DFT results

Within rev-vdW-DF2, the reaction TiCpCl3* + SiCl3* → TiCpCl2* + SiCl4* on Si-terminated C54-TiSi2(111) (remark: this method puts whole depositions too far uphill) is found to have a ΔEr (each adsorbed species calculated separately) of 0.44 eV.

Within r2SCAN ΔSCF on r2SCAN+rVV10 geometries, an O atom (in C2HF3O2; bonded to C, and to Si of the surface) of reacted CF3COOH (inserted into a surface Si-Si bond) on Cl-terminated Si(100)-(2×1) (one Cl per dimer atom) (at a coverage of 0.85/nm²) (remark: not checked against measurements; other products may be lower) is found to have an O 1s core-level shift with respect to C-bound O in gaseous CF3COOH of -1.84 eV, an initial-state term of ΔEB(O 1s) relative to O attached to C in CF3COOH gas of 0.90 eV and a final-state contribution to the O 1s core-level shift relative to O bonded to C in gas-phase CF3COOH of -2.74 eV.

the reaction Si(CH3)3(N(C(CH3)(NCH3))(CH3))* → Me-amd* + Si(CH3)3* on Ir(111) (Me-amd: N,N'-dimethylacetamidinate) was studied in harmonic transition-state theory on optB88-vdW//rev-vdW-DF2 (remark: the same calculation in rev-vdW-DF2 missed its lab check on barriers), where its log10 of the forward rate coefficient in s⁻¹ at 200 °C equals 4.9, its log10 of the forward rate coefficient in s⁻¹ at 300 °C equals 6.4, its log10 of the forward rate coefficient in s⁻¹ at 400 °C equals 7.5, its log₁₀(k_−1/s⁻¹), reverse step, per site with θ = 1 for each reacting adsorbate, T = 300 °C equals -5.4 and its log10 of the reactive sticking probability at 300 °C equals 0.0.

Within HSE06, a Si dangling bond (backed by three Si, a centre of the Pb family) near the interface of SiO2 layer on Si(110) (distance from interface 1 into the Si: 1.0 Å) (remark: one site in one model; this method failed its lab check) is found to have a (0/-1) charge transition level above the VBM of amorphous SiO2 of 4.46 eV and an energy from the 0/-1 transition level up to the amorphous SiO2 CBM of 3.01 eV.

Within ωB97M-V//ωB97X-D3(BJ), BFCl2⁺ → F⁺ + BCl2 in the gas phase (remark: not checked against measurements) is found to have a ΔE of dissociation at 0 K of 12.88 eV.

Within r2SCAN+rVV10, the reaction 2 Bi (top layer) → Bi2(g) + a dimer vacancy (desorption of a group V dimer) at the two atoms of one dimer (bare Bi and bare Bi) on clean Si(001)-(2×1) surface with Bi as the topmost atomic layer (cell cross-section 2.36 nm² parallel to the surface) (remark: not checked against measurements; for the first to leave a perfect terrace) is found to have a ΔE to the non-interacting products (reaction energy) of 3.80 eV.

A C atom (in C7H13HfN2; bonded to 3 H and N; one of 2 alike) of the adsorbed product of the step O-Hf(C5H5)(NMe2)2* + NH3 → O-Hf(C5H5)(NH2)(NMe2)* + HNMe2 (earlier: HfCp(NMe2)3 binds at O-H and loses NMe2 as HNMe2) on α-cristobalite SiO2(101) with 4.9 single silanols per nm² (coverage 0.61 per nm²) was studied in HSE06 ΔSCF on r2SCAN+rVV10 geometries (remark: not checked against measurements; the product may have lower forms), where its carbon 1s binding energy relative to that of C bonded to 3 H and one N in cyclopentadienyl tris(dimethylamino)hafnium vapour equals 0.45 eV.

Within ωB97M-V without VV10//ωB97X-D3(BJ), gaseous GeMe(OH) (name: hydroxo(methyl)germanium) is found to have a μ_tot of 0.92 D.

an unsupported 2-cation-layer HfO2 (110) slab cleaved from the centrosymmetric orthorhombic Pbcn phase (indexing cell: 4.9 × 5.7 × 5.2 Å, adsorbates: none) was studied in one-shot HSE06 on r2SCAN+rVV10 orbitals and geometries (remark: not checked against measurements; the k-mesh can miss a band edge), where its electron affinity from the bulk CBM, averaged over both surfaces equals 1.28 eV.

bromine-doped 2H-WS2 (P63/mmc) at a doping concentration of 2.3×10²¹ cm⁻³ (6.25% of S sites) (neutral dopants periodically arranged in the layered bulk, cell fixed to the undoped r2SCAN+rVV10 one, spin-orbit interaction omitted) was studied in r2SCAN on r2SCAN+rVV10 geometries (remark: not checked against measurements; the sampled k-points may miss some valleys), where its EF − EC (undoped host with the same number of electrons in jellium) equals 0.271 eV.

Within ωB97M-V//ωB97X-D3(BJ), the gas-phase dissociative ionization e⁻ + InCl(NMe2) → In(NMe2) + Cl⁺ + 2 e⁻ (remark: not checked against measurements) is found to have a 0 K thermochemical threshold energy of 15.45 eV.

Within LDA, scandium-doped wurtzite GaN (41.7% of cation sites) ((0001) film biaxially strained by +2%, one Ga28Sc20N48 SQS, P reversal in 48 f.u., lowest path found, path unconstrained) (remark: not checked against measurements) is found to have an energy barrier to polarisation reversal, ΔEb of 56.7 meV per formula unit.

Within rev-vdW-DF2, the reaction cyclo[C(CH3)N(CH3)SiN(CH3)]* → SiN(C(CH3)(NCH3))(CH3)* on Ru(10-11) (remark: not checked against measurements) is found to have a ΔEr (each adsorbed species calculated separately) of -0.69 eV.

Within r2SCAN+rVV10, samarium-doped tetragonal HfO2 (space group P42/nmc) with Sm on 6.25% of its cation sites and compensating vacancies on 1.56% of its O sites (fully relaxed Hf30Sm2O63 supercell, one special quasi-random structure) (remark: not checked against measurements; the tetragonal cell is distorted, and is tetragonal only on average) is found to have an arithmetic mean of the Voigt and Reuss bulk moduli of 186 GPa and a shear modulus (Voigt–Reuss–Hill average) of 59 GPa.

Within rev-vdW-DF2, the reaction SiH3Cl* → SiH2Cl* + H* on Si-terminated HfSi(210) (axes b < c < a) (remark: not checked against measurements) is found to have a ΔEr (each adsorbed species calculated separately) of 0.01 eV.

Sn substituting for Ni at the (110) twin boundary in MnP-type NiSi (2.94 solute atoms per nm²) was studied in LAK + Landauer transport (remark: the same calculation in r2SCAN missed its lab check on pure metals' clean boundaries; the solute changed the boundary's structure; may not be converged), where its additional specific resistance due to the solute equals 0.45 fΩ m², its Sharvin-corrected specific resistance equals 1.63 fΩ m², its mean electron reflection probability equals 49.5 % and its areal Landauer conductance equals 0.3029 ×10¹⁵ S/m².

Within r2SCAN-D4//ωB97X-D3(BJ), non-resonant production of the Bi⁺/Cl⁻ ion pair by electron impact on gaseous BiCl (remark: not checked against measurements; an atom's spin-orbit lowering may be too small) is found to have a 0 K thermochemical threshold energy of 7.07 eV.

interstitial oxygen in amorphous indium zinc oxide (In:Zn = 2:1) (at a site where it rests at charge 0 as a peroxide ion, with O bonded to Zn at 1.96 Å, In at 2.20 Å, In at 2.56 Å, and O bonded to Zn at 2.03 Å, In at 2.23 Å) was studied in DD-PBE0 (remark: a learned potential made the glass; not checked against measurements, and a related check on crystals missed; a single hole may be bound too weakly; one site in one model), where its (-/0) CTL below the CBM equals 0.49 eV, its (2-/-) CTL below the CBM equals 0.89 eV, its (-/0) CTL above the VBM equals 1.97 eV and its (2-/-) CTL above the VBM equals 1.57 eV.

Se(O) in alpha-Al2O3 (space group No. 167) (N↑ − N↓ equivalent to 1 μB at q = +3 and 0 μB at q = +2, higher-lying local minimum at q = +3) was studied in r2SCAN + one-dimensional multiphonon theory with HSE06 coupling (remark: one charge is never the lowest (negative U); the repulsion is overstated; such values missed their lab check badly, and real capture can be far faster), where its direct MPE hole capture cross section at 300 K (initial charge +2) equals 5.1e-21 cm².

Within PBE0-D3(BJ)//ωB97X-D3(BJ), the gas-phase dissociation Ir(Me-amd)(C2H4) → Ir(Me-amd) + C2H4 (Me-amd: N,N'-dimethylacetamidinato) (remark: not checked against measurements) is found to have a bond strength (BDE, 0 K) of 2.72 eV.

Within PBEsol on r2SCAN+rVV10 geometries, anatase TiO2 co-doped with 2 In and 2 Ta on Ti sites per 8 formula units (most stable configuration found, cell and ions fully relaxed, P-1 symmetry, ideal anatase axes (a ≤ b)) (remark: not checked against measurements) is found to have an average titanium Born charge along a of 6.33 e, an avg. Ti Born effective charge (BEC, bb component) of 6.17 e, a ⟨Z*cc⟩ of Ti of 4.96 e, an average indium Born charge along a of 3.70 e, an avg. In Born effective charge (BEC, bb component) of 3.89 e and a ⟨Z*cc⟩ of In of 3.93 e.

Within HSE06, Fe on Ga's site next to a vacancy of Ga in wurtzite GaN (space group P63mc) (charge -3, spin 5/2, about C1 symmetry, nucleus: N with 3 Ga at 1.91 to 1.94 Å and 1 Fe at 2.03 Å, 2.03 Å from the atom with the most spin) is found to have an a_iso(¹⁴N) of 6.20 MHz, a nitrogen-14 anisotropic hyperfine parameter (A∥ − a)/2 of 1.03 MHz, a quadrupolar coupling constant CQ for nitrogen-14 of -1.00 MHz, an EFG asymmetry parameter η of 0.27, a spin density integrated over the atom's Voronoi cell of 0.126 electrons and a Ns↑ − Ns↓ in the atom's PAW sphere of 0.011 electrons.

Within optB88-vdW//rev-vdW-DF2, the reaction ZrCl3* → ZrCl2* + Cl* on Si-terminated ZrSi2(021) (axes c < a < b) (remark: this method puts whole depositions too far uphill) is found to have a ΔEr (each adsorbed species calculated separately) of 0.07 eV.

An In atom (bonded to 6 O at 2.09 to 2.42 Å) in amorphous In-Ga-Zn oxide (In:Ga:Zn = 10:1:1) (defect-free, quenched sample 1) was studied in HSE06 on r2SCAN geometries (remark: such values missed their lab check, which had only other elements; a learned potential made the glass), where its indium-115 quadrupolar coupling C_Q equals 121 MHz.